Computed values

| formula | system | theory | directionally averaged hole effective mass (harmonic mean) [mₑ] |
|---|---|---|---|
| C-type Lu$_{2}$Si$_{2}$O$_{7}$ | at 3 GPa | r2SCAN+D3(BJ)-ATM | 2.649 |